| Formula | Space group | Case | Theory | Remark | Result |
|---|---|---|---|---|---|
| ordered PbS0.5Se0.5 | P4/nmm, #129 | applied [100]–[001] shear of +1.5% | rVV10 | - | energy relative to the unstrained cell 0.365 meV/atom; shear stress 0.266 GPa |
| ordered Hg0.5Zn0.5S0.5Se0.5 | P3m1, #156 | (0001)-plane biaxial strain: -3% | Stillinger-Weber (force field) | - | energy relative to the unstrained cell 14.29 meV/atom; mean in-plane stress, positive in tension -3.129 GPa |
| wurtzite aluminum antimonide | P63mc, #186 | (0001)-plane biaxial strain: -3% | PET-OMAD-S (machine-learned potential) | - | energy relative to the unstrained cell 18.54 meV/atom; mean in-plane stress, positive in tension -3.625 GPa |
| barium tin titanium oxide Ba2SnTiO6 | P4/mmm, #123 | (110)-plane biaxial strain: +1% | DFT (PBEsol) | - | energy relative to the unstrained cell 2.519 meV/atom; mean in-plane stress, positive in tension 3.289 GPa |
| Ga2SbAs | P3m1 | +2% biaxial strain in the (0001) plane | PET-MAD-S 1.6 (machine-learned potential) | - | energy relative to the unstrained cell 7.853 meV/atom; mean in-plane stress, positive in tension 2.391 GPa |
| rock-salt HfN | Fm-3m | -1.6% biaxial strain in the (001) plane | PET-OMat-S (machine-learned potential) | - | energy relative to the unstrained cell 11.49 meV/atom; mean in-plane stress, positive in tension -10.33 GPa |
| InGaAl2N4 | Pm | +2.25% biaxial strain in the (010) plane, other dimensions held | SevenNet-0 (machine-learned potential) | - | energy relative to the unstrained cell 15.58 meV/atom; mean in-plane stress, positive in tension 8.643 GPa |
| In2S3 | I41/amd | -1% biaxial strain in the (001) plane | MACE-MPA-0+D3(BJ) (machine-learned potential) | - | energy relative to the unstrained cell 0.770 meV/atom; mean in-plane stress, positive in tension -0.524 GPa |
| HfSnGe2O8 | Cmm2, #35 | (010)-plane biaxial strain: +2.4% | SevenNet-l3i5 (machine-learned potential) | - | energy relative to the unstrained cell 19.92 meV/atom; mean in-plane stress, positive in tension 11.26 GPa |
| Ag6GaBi | Pmm2 | -2.25% biaxial strain in the (001) plane, other dimensions held | DFT (PBE) | doubtful | energy relative to the unstrained cell 10.50 meV/atom |
| ordered Mg0.4Zn0.6O | Imm2, #44 | +3% biaxial strain in (010), no Poisson relaxation | rigid-ion Morse (force field) | - | energy relative to the unstrained cell 19.30 meV/atom; mean in-plane stress, positive in tension 8.145 GPa |
| yttrium lutetium chloride YLuCl6 | - | freestanding sheet, +3% in-plane biaxial strain | PET-OMat-S (machine-learned potential) | - | energy relative to the unstrained cell 7.582 meV/atom; mean in-plane stress, positive in tension 0.766 N/m |
| β-Ag8SnSe6 | - | +3% biaxial strain in (001), no Poisson relaxation | DFT (PBE) | - | energy relative to the unstrained cell 10.42 meV/atom; mean in-plane stress, positive in tension 2.227 GPa |
| Cu2TlSe2O10 | C2/m, #12 | +3% biaxial strain in (001), no Poisson relaxation | DFT-LDA | - | energy relative to the unstrained cell 5.107 meV/atom; mean in-plane stress, positive in tension 1.838 GPa |
| WSSe | P-6m2 | -1% biaxial strain in the (0001) plane | SevenNet-0+D3(BJ) (machine-learned potential) | - | energy relative to the unstrained cell 2.946 meV/atom; mean in-plane stress, positive in tension -2.539 GPa |
| ordered NbAs0.5P0.5 | Imm2, #44 | uniaxial strain ε = -0.5% along [100] | DFT (PBE) | - | energy relative to the unstrained cell 0.272 meV/atom; uniaxial stress, positive in tension -1.108 GPa |
| NbW2CN2 | P-6m2, #187 | uniaxially strained by +2.4% along [0001], zero transverse strain | PET-OMAD-S (machine-learned potential) | - | energy relative to the unstrained cell 12.54 meV/atom; uniaxial stress, positive in tension 15.68 GPa |
| aluminum orthophosphate (AlPO4) | P21, #4 | +3% biaxial strain in (010), no Poisson relaxation | MACE-MPA-0 (machine-learned potential) | - | energy relative to the unstrained cell 5.463 meV/atom; mean in-plane stress, positive in tension 1.797 GPa |
| rhombohedral barium titanium oxide | R3m, #160 | (0001)-plane biaxial strain: -0.8% | PET-MAD-S 1.6 (machine-learned potential) | - | energy relative to the unstrained cell 1.608 meV/atom; mean in-plane stress, positive in tension -2.522 GPa |
| chalcopyrite CuAlS2 | I-42d | +4.5% uniaxial strain along [100], other dimensions held | DFT (PBE) | doubtful | energy relative to the unstrained cell 11.87 meV/atom |
| Hf3ZrO8 | Pmm2 | -0.8% biaxial strain in the (001) plane | DFT (PBE) | - | energy relative to the unstrained cell 2.775 meV/atom; mean in-plane stress, positive in tension -4.586 GPa |
| ordered AlAs0.5P0.5 | P-4m2, #115 | uniaxial strain ε = -3% along [001] | GFN1-xTB (tight binding) | - | energy relative to the unstrained cell 3.477 meV/atom; uniaxial stress, positive in tension -1.639 GPa |
| ordered RuGe0.75Si0.25 | R3, #146 | (0001)-plane biaxial strain: -2.25% | SevenNet-0+D3(BJ) (machine-learned potential) | - | energy relative to the unstrained cell 10.29 meV/atom; mean in-plane stress, positive in tension -5.519 GPa |
| Ga7P6As | Imm2, #44 | uniaxial strain ε = -2% along [100] | MACE-MPA-0 (machine-learned potential) | - | energy relative to the unstrained cell 3.018 meV/atom; uniaxial stress, positive in tension -2.276 GPa |
| GaAlN2 | P3m1 | +4.5% shear strain between [0001] and [1-100] | DFT (PBE) | - | energy relative to the unstrained cell 6.924 meV/atom; shear stress 4.387 GPa |
| Cd2Zn2PbGeO8 | Pmm2, #25 | applied [100]–[010] shear of +4.5% | PET-OMAD-S (machine-learned potential) | - | energy relative to the unstrained cell 2.981 meV/atom; shear stress 1.668 GPa |
| ordered GeS0.5Se0.5 | Pmn21, #31 | applied [100]–[001] shear of +1.2% | DFT (PBE) | doubtful: it includes the strain energy of another functional's geometry | energy relative to the unstrained cell 0.313 meV/atom |
| LiI | P63mc | -1.2% biaxial strain in the (0001) plane | DFT (PBE) | - | energy relative to the unstrained cell 0.862 meV/atom; mean in-plane stress, positive in tension -0.316 GPa |
| YSc4N5 | I4/m | -2% biaxial strain in the (110) plane | PET-MAD-S 1.6 (machine-learned potential) | - | energy relative to the unstrained cell 13.76 meV/atom; mean in-plane stress, positive in tension -9.485 GPa |
| YScTa2O8 | P2 | +2% uniaxial strain along [010] | DFT (PBE) | - | energy relative to the unstrained cell 1.740 meV/atom; uniaxial stress, positive in tension 2.293 GPa |
| rock-salt TaC | Fm-3m | +3% uniaxial strain along [001], other dimensions held | DFT (PBEsol) | doubtful | energy relative to the unstrained cell 22.89 meV/atom |
| ordered Ge0.7Si0.3 | R3m, #160 | (11-20)-plane biaxial strain: +0.5% | DFT (PBE) | - | energy relative to the unstrained cell 0.429 meV/atom; mean in-plane stress, positive in tension 0.802 GPa |